Calculated properties

Within HSE, a C atom occupying a B lattice site (4-fold site) in monoclinic potassium octahydrotriborate (KB3H8) [P2_1/m, No. 11] (sublattice concentration 1/12) is found to have an avg. dopant–NN distance (2 neighbors) of 1.095 Å and a volume change per atom of 4.943 %.
Within HSE12, a 2D sheet of Hf2 S4 Se2 Zr1 (remark: doubtful) is found to have an ionization energy of 6.76 eV.
Within r²SCAN, the (0 1 0) facet of orthorhombic B6 Ni3 Y2 [Cmmm, No. 65] (t_film = 12.9 Å) is found to have a surface energy per unit area of 2.89 J/m2.
Within GGA-PBEsol, a slab cut parallel to the (100) plane of Au2 Cu8 Si1 (around 13 Å in thickness, indices relative to the ordered structure's axes, outermost Au exchanged for Li) is found to have an average nearest-neighbor distance ⟨dNN⟩ of 2.451 Å, a geometric thickness (center to center of the outermost atoms) of 12.09 Å and a distance from a substituent to the closest unsubstituted atom of the slab of 2.539 Å.
orthorhombic beryllium silicon nitride was studied in SCAN+rVV10, where its computed widest band gap in the vicinity of the Fermi level equals 5.766 eV and its computed energy separation between the highest filled and lowest empty states equals 5.766 eV.
The (11-20) facet of rhombohedral barium bismuthate (t_film = 6.2 Å) was studied in r²SCAN, where its surface energy per unit area equals 0.70 J/m2.
Within r²SCAN+D3(BJ)-ATM, monoclinic S10 Sn4 Zr1 [C2/m, No. 12] (remark: doubtful) is found to have an electron band mass of 1.36 m_e.
The (0001) facet of rhombohedral Au2 Sb2 Sn1 [R-3m, No. 166] (t_film = 8.0 Å) was studied in r²SCAN, where its N(E) within ~0.2 eV of EF equals 0.906 states/eV per atom.
Ti substituting for Zr (site 3 of 3) in HfZr5P6 [C2/m] (1 in 15) was studied in r²SCAN+SOC, where its N(E) within ~0.4 eV of EF equals 0.511 states/eV per atom.
A slab cut parallel to the (110) plane of Al1 Dy1 (thickness ≈ 10 Å, Lu substituted for the outermost Dy) was studied in WC, where its magnetic moment equals 1.19 μB per atom.
Within GGA-PBEsol, cubic Ba6 N1 Na16 [Im-3m, No. 229] is found to have a N(E) within ~0.4 eV of EF of 0.808 states/eV per atom.
tetragonal Ga7 N2 P5 [I-4m2, No. 119] was studied in HSE, where its formation energy from the elements equals -0.34 eV/atom.